Calculated properties

Calculations on ordered Ba0.25Ca0.75O3 (space group C2, #5) with PBEsol yield a R(589 nm) of 10.60 %, a refractive index at a wavelength of 589 nm of 1.965, an absorption index k at 589 nm of 0.000, a refractive index at a wavelength of 193 nm of 2.179 and an absorption index k at 193 nm of 0.538.

Calculations on Ag6ZnGa (space group P-6m2, #187) (at 3 GPa) with r2SCAN yield a R(589 nm) of 82.94 %, a refractive index at a wavelength of 589 nm of 0.883, an absorption index k at 589 nm of 4.143, a refractive index at a wavelength of 193 nm of 1.049 and an absorption index k at 193 nm of 1.451.

With revTPSS, we obtain for ordered Ge0.5Sn0.5Te (space group P4/mmm, #123) (+4.5% shear strain between [001] and [110]) a R(589 nm) of 73.46 %, a refractive index at a wavelength of 589 nm of 3.500, an absorption index k at 589 nm of 5.702, a refractive index at a wavelength of 193 nm of 1.383 and an absorption index k at 193 nm of 2.269.

With PBEsol, we obtain for ZrIrCuAl (space group P4_2/mmc, #131) a R(589 nm) of 56.21 %, a refractive index at a wavelength of 589 nm of 2.827, an absorption index k at 589 nm of 3.343, a refractive index at a wavelength of 193 nm of 1.558 and an absorption index k at 193 nm of 2.520.

Calculations on niobium(IV) oxide (NbO2) (space group Pbca, #61) with PBEsol yield a R(589 nm) of 41.87 %, a refractive index at a wavelength of 589 nm of 2.134, an absorption index k at 589 nm of 2.205, a refractive index at a wavelength of 193 nm of 1.741 and an absorption index k at 193 nm of 1.181.

With PBEsol, we obtain for CrRh2Pb (space group I4/mmm, #139) (+2% biaxial strain in the (001) plane) a R(589 nm) of 62.56 %, a refractive index at a wavelength of 589 nm of 3.354, an absorption index k at 589 nm of 4.108, a refractive index at a wavelength of 193 nm of 1.646 and an absorption index k at 193 nm of 1.944.

With HSE06+BSE, we obtain for magnesium metastannate (MgSnO3) (space group P4/mbm, #127) a R(589 nm) of 12.20 % and a refractive index at a wavelength of 589 nm of 2.073.

Calculations on Hf4ZrRh (space group P4/mmm, #123) (+1% uniaxial strain along [001]) with LDA yield a R(589 nm) of 55.37 %, a refractive index at a wavelength of 589 nm of 3.308, an absorption index k at 589 nm of 3.330, a refractive index at a wavelength of 193 nm of 1.194 and an absorption index k at 193 nm of 2.276.

Calculations on Hf2N2Se (space group Immm) with HSE06+BSE yield a R(589 nm) of 25.27 % and a refractive index at a wavelength of 589 nm of 3.022.

With r2SCAN, we obtain for silver aluminum disulfide (AgAlS2) (space group Amm2, #38) (on the lattice of AgAlSe2) (remark: doubtful: a control may not isolate what it is meant to, or may not be quite as described) a R(589 nm) of 18.80 %, a refractive index at a wavelength of 589 nm of 2.476, an absorption index k at 589 nm of 0.338, a refractive index at a wavelength of 193 nm of 2.232 and an absorption index k at 193 nm of 1.335. In the lab, unstrained AgAlS2 (chalcopyrite, I-42d) shows a refractive index of 2.3.

With GAM, we obtain for PdIn (space group Pm-3m, #221) (+3.6% biaxial strain in the (110) plane) a R(589 nm) of 53.00 %, a refractive index at a wavelength of 589 nm of 2.001, an absorption index k at 589 nm of 2.833, a refractive index at a wavelength of 193 nm of 1.105 and an absorption index k at 193 nm of 2.000.

With PBEsol, we obtain for Rh8CuNi (space group P4/mmm, #123) (at 4 GPa) a R(589 nm) of 80.45 %, a refractive index at a wavelength of 589 nm of 2.113, an absorption index k at 589 nm of 5.792, a refractive index at a wavelength of 193 nm of 0.777 and an absorption index k at 193 nm of 2.053.

Calculations on YLuN2 (space group P-3m1, #164) (at 4 GPa) with PBEsol yield a R(589 nm) of 28.97 %, a refractive index at a wavelength of 589 nm of 2.857, a refractive index at a wavelength of 193 nm of 2.434 and an absorption index k at 193 nm of 1.150.

With r2SCAN, we obtain for Mo4SiC2P (space group P-6m2, #187) a R(589 nm) of 63.35 %, a refractive index at a wavelength of 589 nm of 2.459, a refractive index at a wavelength of 193 nm of 2.404 and an absorption index k at 193 nm of 2.537.

Calculations on WPt3 (space group P6_3/mmc, #194) (on the lattice of WRh3) with PBEsol yield a R(589 nm) of 57.54 %, a refractive index at a wavelength of 589 nm of 3.811, an absorption index k at 589 nm of 3.571, a refractive index at a wavelength of 193 nm of 1.377 and an absorption index k at 193 nm of 2.329.

Calculations on Y2Pt4ZnPb3 (space group P-4m2, #115) (on the lattice of Y2Pt4ZnGa3) with PBEsol yield a R(589 nm) of 48.08 %, a refractive index at a wavelength of 589 nm of 2.327, an absorption index k at 589 nm of 2.619, a refractive index at a wavelength of 193 nm of 1.722 and an absorption index k at 193 nm of 1.864.